Calculated properties

Within MACE-MPA-0 (machine-learned potential), CoAgSn2 (space group P-3m1) is found to have a V/N of 20.1 A^3/atom.